{"compound": "Ir2Pd2CoNi3Si4", "space_group": "Fmm2", "system": "C2 order", "method": "BEEF-vdW", "remark": "doubtful: it includes the strain energy of another functional's geometry", "energy relative to the Fmm2 order [meV/atom]": -0.237}
{"compound": "Li2CdSiS2Se2", "space_group": "Pm", "method": "MS2", "remark": "doubtful: it includes the strain energy of another functional's geometry", "energy relative to the Fmm2 order [meV/atom]": 1.097}
{"compound": "PbHg3S2Se2", "space_group": "Pmm2", "system": "Amm2 order", "method": "HSE06", "energy relative to the Fmm2 order [meV/atom]": 10.18}
{"compound": "Ag2HgSiSe2Te2", "space_group": "Cm", "system": "Cm order with 58% unlike pairs", "method": "PBEsol", "energy relative to the Fmm2 order [meV/atom]": -2.236}
{"compound": "In3AlP2Sb2", "space_group": "Amm2", "method": "HSEsol", "remark": "doubtful: it includes the strain energy of another functional's geometry", "energy relative to the Fmm2 order [meV/atom]": 1.814}
{"compound": "Cu2HgSiSe2Te2", "space_group": "Ama2", "method": "HSE06", "remark": "doubtful: it includes the strain energy of another functional's geometry", "energy relative to the Fmm2 order [meV/atom]": 33.52}
{"compound": "SnAl2GeP4", "space_group": "Amm2", "system": "Amm2 order with 100% unlike pairs", "method": "HSE06", "remark": "doubtful: it includes the strain energy of another functional's geometry", "energy relative to the Fmm2 order [meV/atom]": 6.664}
{"compound": "Li2HgSnS2Te2", "space_group": "Ama2", "method": "HSE06", "remark": "doubtful: it includes the strain energy of another functional's geometry", "energy relative to the Fmm2 order [meV/atom]": 81.64}